According to r²SCAN, SrPtGe2Si [I4mm] has a principal component of the electric field gradient at the strontium site of 2.63 ×10²¹ V/m², a η of the EFG at Sr of 0.00, an abs(CQ) for Sr of 19.4 MHz, a maximum strontium nuclear quadrupole resonance (NQR) frequency of 3.23 MHz, a principal component of the electric field gradient at the germanium site of 10.1 ×10²¹ V/m² and a η of the EFG at Ge of 0.57. According to r²SCAN, Ag3TeS [R-3] has a real part ε1 of the complex permittivity for 633 nm light of 8.5 and an absorptive part ε2 of the complex permittivity for 633 nm light of 4.4. According to r2SCAN+rVV10 shifted to the HSE06 gap, intermetallic Cs4RbNaBi2 [No. 187] has a calculated excess of the optical onset over the energy gap of 0.55 eV, an energy at which direct absorption first reaches 10 per micrometre of 1.39 eV, an α_dir(589 nm) of 32 per μm and an ideal solar conversion efficiency of a 0.5 micron thick PV cell without phonon-assisted absorption of 2.7 %. At the r2SCAN shifted to the HSE06 gap level, actinium platinum plutonium oxide (AcPtPuO6) [No. 163] shows a calculated excess of the optical onset over the energy gap of 0.02 eV, an energy at which direct absorption first reaches 10 per micrometre of 3.49 eV, an α_dir(589 nm) of 0.00 per μm and an ideal solar conversion efficiency of a 0.5 micron thick PV cell without phonon-assisted absorption of 7.0 %.